formula & case & method & remark & smallest-magnitude principal value of the HFC tensor A(¹³⁹La) [MHz] & ¹³⁹La A-tensor principal component (intermediate in magnitude) [MHz] & largest-magnitude principal value of the ¹³⁹La hyperfine tensor [MHz] \\
\hline
A-type La$_2$O$_3$ & $\mathrm{Hf_{La}}$–$\mathrm{Vac_{La}}$ complex, charge -1, spin 1/2, about C1 symmetry, nucleus: La with 8 O at 2.38 to 2.89 Å, 2.79 Å from the atom with the most spin & HSE06 & this charge is never the stable one; not fully relaxed; the isotropic part lacks core polarization & -16.2 & -17.6 & -20.8 \\